DFT results

Calculations on a polar o-phase (Pca21) ZrO₂ (100) film with 6 layers of metal ions and vacuum on both sides (c-polar, clean 1×2 slab cell, 1 Sn substituting Zr per 51 Å² cell, dopants in the top cation layer) with LDA on r²SCAN+rVV10 geometries (remark: not checked against measurements; the doped film is only metastable) yield a solution energy (taking up rutile SnO2 and giving off monoclinic ZrO2) of -0.074 eV per Sn and a doping-induced change in the vacuum level difference (dopant-side surface minus opposite surface) of -0.10 eV.